DFT-r2SCAN run on H-modified Mo(110) (3.6 H nm⁻² added to the bare surface), recoil ejection of H from the surface, kick along the outward normal to the H atom, which has 3 H-Mo bonds to the surface and is outermost, 0.84 nm² cell at 0 K finished: mean hydrogen-molybdenum bond length to the surface before the kick = 2.00 angstrom, QTAIM charge of the kicked H atom prior to the kick = -0.45 e, mean Bader charge on the bonded Mo neighbors before the kick = 0.08 e